Computed values

crystal, case, theory, remark, "log10(reaction probability per collision from the gas) at 300 °C, site blocking by the layer ignored"
the reaction SiH(CH3)3* → SiH(CH3)2* + CH3* on Ru(0001) precovered with 5.9 Cl per nm², 1.02 nm² cell, harmonic transition-state theory on optB88-vdW//rev-vdW-DF2, "the same calculation in rev-vdW-DF2 missed its lab check on clean surfaces' barriers; the barrier may be too high, as the path starts above the reactants' lowest state; any barrier to entering the layer is left out; only an estimate, as no saddle converged; may be too fast, as any rise to the separated fragments isn't counted", -6.2
dissociation of adsorbed HCOOH into adsorbed HCOO and H on Ir(111) at an EtCp precoverage of 1.2 nm⁻², 1.61 nm² cell, harmonic transition-state theory on RPBE//rev-vdW-DF2, any barrier to entering the layer is left out, -6.1